{"formula": "rocksalt scandium(III) nitride", "case": "neutral oxygen in an interstitial position, calculated in a cell of 32 atoms", "xc": "DFT-PBE", "remark": "doubtful: the average over energy may be far from the value at the Fermi level itself, and can even change the other way", "density of states within about 0.4 eV of the Fermi level [states/eV per atom]": 0.019}
{"formula": "dinickel boride", "sg": "I4/mcm", "case": "substitutional gallium impurity at the boron site, doped with 25% gallium", "xc": "DFT-r2SCAN", "density of states within about 0.4 eV of the Fermi level [states/eV per atom]": 0.671}
{"formula": "delta′-Ti2N", "sg": "I41/amd", "case": "H substituting for N, 1 in 10", "xc": "DFT-PBE", "density of states within about 0.4 eV of the Fermi level [states/eV per atom]": 0.600}
{"formula": "Pd1 Pt3 Si4", "sg": "Pm", "xc": "PBEsol+SOC", "density of states within about 0.4 eV of the Fermi level [states/eV per atom]": 0.263}
{"formula": "Ag1 Cu2", "sg": "P-3m1", "case": "substitutional indium impurity at the silver site, 1 of 9 replaced", "xc": "SCAN", "remark": "doubtful", "density of states within about 0.4 eV of the Fermi level [states/eV per atom]": 0.308}
{"formula": "CoNi3Si8", "sg": "Cmmm", "case": "Li substituting for Ni (site 1 of 2), 1 in 6", "xc": "DFT-PBEsol", "density of states within about 0.4 eV of the Fermi level [states/eV per atom]": 0.241}
{"formula": "Heusler Co2MnGa", "case": "neutral gallium on the cobalt site, calculated in a cell of 32 atoms", "xc": "DFT-PBEsol", "density of states within about 0.4 eV of the Fermi level [states/eV per atom]": 0.627, "spin polarisation near the Fermi level [%]": 42.71, "net spin moment of the cell [μB]": 33.75, "largest spin moment on one atom [μB]": 2.773}
{"formula": "Fe2 Ni3 O8 Ti1", "sg": "C2/m", "xc": "LDA (VWN)", "remark": "doubtful", "density of states within about 0.4 eV of the Fermi level [states/eV per atom]": 0.663, "spin polarisation near the Fermi level [%]": -68.49, "largest spin moment on one atom [μB]": 1.134}
{"formula": "In4Sn3Pb", "sg": "I-42m", "xc": "DFT-PBEsol", "density of states within about 0.4 eV of the Fermi level [states/eV per atom]": 0.548}
{"formula": "ordered Ta0.75Nb0.25S2", "sg": "Cm", "case": "neutral tantalum vacancy defect (site 1 of 2), calculated in a cell of 24 atoms", "xc": "PBE+D3(BJ)", "density of states within about 0.4 eV of the Fermi level [states/eV per atom]": 0.597}
{"formula": "Al1 Ti5", "sg": "P-62m", "xc": "DFT-PBE", "density of states within about 0.4 eV of the Fermi level [states/eV per atom]": 1.081, "Drude plasma energy (mean over directions) [eV]": 2.620, "Drude plasma energy (in the basal plane) [eV]": 2.495, "Drude plasma energy (along c) [eV]": 2.855, "resistivity times mean free path, ρλ (mean over directions) [10⁻¹⁶ Ω m²]": 17.39, "resistivity times mean free path, ρλ (in the basal plane) [10⁻¹⁶ Ω m²]": 18.68}
{"formula": "Al1 C3 Nb4", "sg": "P63/mmc", "case": "substitutional zinc impurity at the aluminum site, doped with 16.7% zinc", "xc": "DFT-PBE", "density of states within about 0.4 eV of the Fermi level [states/eV per atom]": 0.263}
{"formula": "C2 Ga1 V1", "sg": "P3m1", "case": "substitutional mercury impurity at the gallium site (4-fold site), 1 of 8 replaced", "xc": "DFT-r2SCAN", "density of states within about 0.4 eV of the Fermi level [states/eV per atom]": 0.341}
{"formula": "TiCoPt2Al2", "sg": "Amm2", "case": "W substituting for Ti, 1 in 6", "xc": "DFT-r2SCAN", "density of states within about 0.4 eV of the Fermi level [states/eV per atom]": 0.522, "spin polarisation near the Fermi level [%]": 10.88, "net spin moment of the cell [μB]": 7.778, "largest spin moment on one atom [μB]": 1.327}
{"formula": "C1 Si1 W2", "sg": "P63/mmc", "case": "neutral carbon interstitial, calculated in a cell of 32 atoms", "xc": "DFT-PBEsol", "density of states within about 0.4 eV of the Fermi level [states/eV per atom]": 0.502}
{"formula": "ordered NiAl0.75In0.25", "sg": "Im-3m", "xc": "LAK", "density of states within about 0.4 eV of the Fermi level [states/eV per atom]": 0.471}